Computed values

Within r2SCAN, V2RhC [P6_3/mmc, hexagonal] is found to have a bulk modulus of 259 GPa.
Within r2SCAN+rVV10, RbSrBr3 [Cmcm, orthorhombic] is found to have a density of 3.81 g/cm³, an energy above competing phases of 17 meV/atom and a cohesive energy of 3.70 eV/atom.
tavorite-type LiV(PO4)(OH) was studied in r2SCAN+U+rVV10, where its volume equals 10 Å³/atom.
YSb3Se6 [P21/m] was studied in r2SCAN+rVV10, where its bulk modulus equals 32 GPa.
Within the RPA on formation and cohesion (on r2SCAN's orbitals), La2B4O9 [P-1, triclinic] is found to have a formation energy by the RPA of -3.11 eV per atom.
Within AFQMC on the volume (with the RPA's size correction), CaGe4O9 [C2, monoclinic] is found to have a bulk modulus by AFQMC of 123.6 GPa, a volume by AFQMC of 12.12 Å³ per atom and a correction by AFQMC to the volume of 0.0 %.
Fe4Co8GaSi3 [Pm-3m, cubic] was studied in r2SCAN, where its formation energy equals -0.4 eV/atom.
sulvanite-type Cu3TaTe4 was studied in DD-r2SCANH with spin-orbit coupling, where its computed band gap equals 1.7 eV.